formula; space group; method; splitting of the top two valence bands [eV]
Ge₇Si₂₅; P1, triclinic; r²SCAN; 0.00
Sr₂LaSbO₆; R-3, rhombohedral; r²SCAN; 0.06